## FeCo5 in P2/m, (001) face, 18.1 Å thick film
PBEsol results
surface energy: 2.51 J/m2

## InTiF4 in P-43m
PBEsol results
lowest optical phonon at the zone centre (negative if imaginary): -147.0 cm⁻¹

## rock-salt TiN in Fm-3m, (001) face, 6.3 Å thick film
vdW-DF-C09 results
remark: doubtful: it includes the strain energy of another functional's geometry
surface energy: 1.84 J/m2

## ordered In0.5Ga0.5S in P-3m1, sheet, 3-layer
PBE+D3(BJ) results
cleavage energy: 0.28 J/m2

## PtPdCo2 in Pmmm, (110) face, 4.4 Å thick film
WC results
net moment: 1.20 μB/atom

## ordered In0.25Ga0.5Al0.25Sb0.5As0.5 in Cm
HSE06@PBE results
calculated band gap: 0.66 eV

## ordered Si0.5Ge2.5N4 in Pm
PBEsol results
mean distance from Si to its 4 nearest neighbours: 1.763 Å
mean distance from Ge to its 4 nearest neighbours: 1.836 Å

## TiTaSi2 in R-3m, (11-20) face, 7.2 Å thick film
rev-vdW-DF2 results
density of states within about 0.2 eV of the Fermi level: 0.797 states/eV per atom

## Cs2PbGeCl6 in Fm-3m
SevenNet-0+D3(BJ) (machine-learned potential) results
shear modulus (Hill average): 9.73 GPa
Young's modulus (Hill average): 26.01 GPa
highest zone-centre vibration of the computed cell: 265.6 cm⁻¹
Poisson's ratio (Hill average): 0.337
longitudinal speed of sound in a polycrystal: 3.210 km/s
transverse speed of sound in a polycrystal: 1.593 km/s

## HfNi, (010) film, ca. 15 Å thick, outermost hafnium exchanged for zirconium
PW91 results
density of states within about 0.2 eV of the Fermi level: 0.735 states/eV per atom

## ZnCl2 in R-3m, sheet, thickness 1 layer
RPBE+D3(BJ) results
electron affinity: 3.08 eV

## bixbyite In2O3 in Ia-3, In-site Cd (site 2 of 2), on 1 of 16 sublattice sites
PBEsol results
lattice constant a: 10.19 Å
mean distance from the doped site to its 6 nearest neighbours: 2.259 Å
change in volume per atom: 0.485 %

## NbWS2Se2, sheet, in-plane strain εxx = εyy = +1.6%
PBE+SOC results
remark: doubtful
work function: 5.44 eV

## KNaTaNbO6 in Pmmm, Ti substituting for Nb, 1 in 4
PBE results
remark: doubtful: it includes the strain energy of another functional's geometry
substitution energy: 1.07 eV

## ordered Sc0.6In0.4N in C2/m, (100) face, 18.4 Å thick film
PBEsol results
calculated band gap: 0.00 eV

## IrRh in Pmmm, (110) face, 6.7 Å thick film
MS2 results
work function: 5.26 eV

## Zr2PbSi in Pmn21, (100) face, 8.0 Å thick film
MACE-MPA-0 (machine-learned potential) results
surface energy: 1.28 J/m2

## Fe, (111) film, ca. 8 Å thick, outermost iron exchanged for silver
LDA results
density of states within about 0.2 eV of the Fermi level: 0.679 states/eV per atom
spin polarisation near the Fermi level: -47.68 %
largest spin moment on one atom: 2.746 μB

## MgO in Fm-3m, (110) surface, 15.0 Å film
PBEsol results
remark: doubtful: it includes the strain energy of another functional's geometry
surface energy: 2.31 J/m2
measured: MgO (Fm-3m): surface energy 1.2 J/m² (experimental)

## NaNbO3 in R3c, (11-20) face, 5.4 Å thick film
PBEsol results
electron affinity: 2.08 eV

## NaI in I4/mmm, Na-site Hg, -1.2% biaxial strain in the (001) plane, 1/16 doping
PBEsol results
net spin moment of the cell: 0.922 μB
largest spin moment on one atom: 0.299 μB

## ordered CdS0.5Se0.5 in P4/mmm, (110) face, 8.2 Å thick film
RPBE results
work function: 4.89 eV

## W3Ge2Si4 in C2/m
PET-MAD-S 1.6 (machine-learned potential) results
shear modulus (Hill average): 158.7 GPa
Young's modulus (Hill average): 372.3 GPa

## KCrO2 in C2/m, neutral H interstitial, 32-atom cell
r2SCAN results
largest shift of a host atom: 0.443 Å

## Cd6S3SeTe2 in P3m1
PBE results
lattice constant a: 4.374 Å
lattice constant c: 21.47 Å

## TiSnS2Se2 in P2/m
PBE+D3(BJ) results
volume: 21.8 Å³/atom

## CdHgSSe in R3m, (11-20) surface, 8.5 Å film
LDA results
electron affinity: 4.75 eV

## Ti2CTe2 in I4/mmm, P substituting for Te, 1 in 10
LDA results
density of states within about 0.4 eV of the Fermi level: 0.645 states/eV per atom

## AuBe in P213, Au-site In, with 12.5% indium
PBEsol results
density of states within about 0.4 eV of the Fermi level: 0.184 states/eV per atom

## beta-Si3N4, (0001) face, 5.9 Å thick film
PBEsol+D3 results
ionization energy: 6.10 eV

## Li2AuP in P-3m1, neutral vacancy on the Au sublattice, +1.2% biaxial strain in the (0001) plane of the ordered structure, 72-atom supercell
TPSS results
density of states within about 0.4 eV of the Fermi level: 0.086 states/eV per atom

## zinc-blende SiGe in F-43m, (110) surface, 7.8 Å film, hydrogen-capped
PBEsol results
distance between the film's outermost nuclei other than H: 5.840 Å
shortest distance between two atoms other than H: 2.390 Å